Calculated properties

| Crystal | Symmetry | System | Method | ¹⁷O principal hyperfine coupling constant (smallest in magnitude) [MHz] | ¹⁷O A-tensor eigenvalue of intermediate magnitude [MHz] | ¹⁷O HFC principal value Aii (greatest in magnitude) [MHz] | Core-polarization contribution to the ¹⁷O isotropic hyperfine coupling constant [MHz] |
|---|---|---|---|---|---|---|---|
| β-gallium(III) oxide | - | In_Ga-V_Ga associate, charge -2, spin 1/2, on the Ga site with 4 O at a mean 1.84 Å and the Ga site with 6 O at a mean 2.00 Å, about Cs symmetry, nucleus: O with 4 Ga at 1.87 to 2.10 Å, 2.72 Å from the atom with the most spin, mean of 2 alike | HSE06 | 0.71 | 0.83 | -14.3 | 3.93 |
| monoclinic ZrO2 | P21/c | Rh on Zr's site, charge 0, spin 1/2, about C1 symmetry, nucleus: O with 1 Rh at 2.07 Å and 3 Zr at 2.17 to 2.29 Å, 2.07 Å from the atom with the most spin | HSE06 | 2.56 | 3.98 | -5.87 | 1.13 |